DFT results

According to r²SCAN, Sr2PdAgIn4 (space group Amm2) has an unscreened plasma frequency of 4.20 eV, a Fermi-surface rms average of v_F of 6.61 ×10⁵ m/s, a resistivity–mean free path product (ρλ) of 19.8 ×10⁻¹⁶ Ω m², a lowest free-carrier plasma energy of 3.93 eV, a largest principal plasma frequency of 4.41 eV and an electrical resistivity times electron mean free path (ρ·λ) for transport along the best axis of 17.8 ×10⁻¹⁶ Ω m².
According to r²SCAN, cubic NiRhB (space group F4̄3m) has an unscreened plasma frequency of 7.22 eV, a Fermi-surface rms average of v_F of 5.55 ×10⁵ m/s and a resistivity–mean free path product (ρλ) of 5.66 ×10⁻¹⁶ Ω m².
According to r²SCAN, rhombohedral Mg₃Sn₂ (space group R3̄c) has an unscreened plasma frequency of 2.61 eV, a Fermi-surface rms average of v_F of 6.45 ×10⁵ m/s, a resistivity–mean free path product (ρλ) of 53.8 ×10⁻¹⁶ Ω m², a lowest free-carrier plasma energy of 1.68 eV, a largest principal plasma frequency of 3.85 eV and an electrical resistivity times electron mean free path (ρ·λ) for transport along the best axis of 31.5 ×10⁻¹⁶ Ω m².
According to r²SCAN, tetragonal Ba₃Co₄Si₁₆ (space group I4/mmm) has an unscreened plasma frequency of 2.90 eV, a Fermi-surface rms average of v_F of 3.07 ×10⁵ m/s, a resistivity–mean free path product (ρλ) of 19.6 ×10⁻¹⁶ Ω m², a lowest free-carrier plasma energy of 2.71 eV, a largest principal plasma frequency of 3.00 eV and an electrical resistivity times electron mean free path (ρ·λ) for transport along the best axis of 18.6 ×10⁻¹⁶ Ω m².
According to r²SCAN, monoclinic Y₂AuSi₂ (space group C2/m) has an unscreened plasma frequency of 2.73 eV, a Fermi-surface rms average of v_F of 3.22 ×10⁵ m/s, a resistivity–mean free path product (ρλ) of 25.9 ×10⁻¹⁶ Ω m², a lowest free-carrier plasma energy of 2.50 eV, a largest principal plasma frequency of 3.04 eV and an electrical resistivity times electron mean free path (ρ·λ) for transport along the best axis of 21.3 ×10⁻¹⁶ Ω m².
At the r²SCAN level, hexagonal IrZn₂Ga (space group P6₃/mmc) shows an unscreened plasma frequency of 5.77 eV, a Fermi-surface rms average of v_F of 6.39 ×10⁵ m/s, a resistivity–mean free path product (ρλ) of 10.7 ×10⁻¹⁶ Ω m², a lowest free-carrier plasma energy of 4.78 eV, a largest principal plasma frequency of 6.20 eV and an electrical resistivity times electron mean free path (ρ·λ) for transport along the best axis of 9.75 ×10⁻¹⁶ Ω m².
According to r²SCAN, triclinic Zr₃Mn₂Ni₄ (space group P1̄) has an unscreened plasma frequency of 2.67 eV, a Fermi-surface rms average of v_F of 2.21 ×10⁵ m/s, a resistivity–mean free path product (ρλ) of 17.8 ×10⁻¹⁶ Ω m², a lowest free-carrier plasma energy of 2.56 eV, a largest principal plasma frequency of 2.81 eV and an electrical resistivity times electron mean free path (ρ·λ) for transport along the best axis of 15.9 ×10⁻¹⁶ Ω m².
According to r²SCAN, orthorhombic Ca₁₂Zn₅In (space group Immm) has an unscreened plasma frequency of 2.31 eV, a Fermi-surface rms average of v_F of 3.13 ×10⁵ m/s, a resistivity–mean free path product (ρλ) of 31.4 ×10⁻¹⁶ Ω m², a lowest free-carrier plasma energy of 1.97 eV, a largest principal plasma frequency of 2.52 eV and an electrical resistivity times electron mean free path (ρ·λ) for transport along the best axis of 26.6 ×10⁻¹⁶ Ω m².
At the r²SCAN level, tetragonal Ba₄MgIn₃ (space group P4/mmm) shows an unscreened plasma frequency of 2.72 eV, a Fermi-surface rms average of v_F of 4.22 ×10⁵ m/s, a resistivity–mean free path product (ρλ) of 32.6 ×10⁻¹⁶ Ω m², a lowest free-carrier plasma energy of 2.65 eV, a largest principal plasma frequency of 2.85 eV and an electrical resistivity times electron mean free path (ρ·λ) for transport along the best axis of 32.0 ×10⁻¹⁶ Ω m².
According to r²SCAN, tetragonal HfTaMn₂Ir₂Al₂ (space group P4̄m2) has an unscreened plasma frequency of 2.13 eV, a Fermi-surface rms average of v_F of 2.29 ×10⁵ m/s, a resistivity–mean free path product (ρλ) of 26.3 ×10⁻¹⁶ Ω m², a lowest free-carrier plasma energy of 2.01 eV, a largest principal plasma frequency of 2.19 eV and an electrical resistivity times electron mean free path (ρ·λ) for transport along the best axis of 25.7 ×10⁻¹⁶ Ω m².
According to r²SCAN, tetragonal Sc₂Ni₂Pt (space group P4/mbm) has an unscreened plasma frequency of 3.92 eV, a Fermi-surface rms average of v_F of 3.91 ×10⁵ m/s, a resistivity–mean free path product (ρλ) of 13.3 ×10⁻¹⁶ Ω m², a lowest free-carrier plasma energy of 3.86 eV, a largest principal plasma frequency of 4.05 eV and an electrical resistivity times electron mean free path (ρ·λ) for transport along the best axis of 13.0 ×10⁻¹⁶ Ω m².
At the r²SCAN level, tetragonal Zr₂TiInC (space group P4/mmm) shows an unscreened plasma frequency of 2.89 eV, a Fermi-surface rms average of v_F of 3.55 ×10⁵ m/s, a resistivity–mean free path product (ρλ) of 22.5 ×10⁻¹⁶ Ω m², a lowest free-carrier plasma energy of 2.83 eV, a largest principal plasma frequency of 2.99 eV and an electrical resistivity times electron mean free path (ρ·λ) for transport along the best axis of 21.6 ×10⁻¹⁶ Ω m².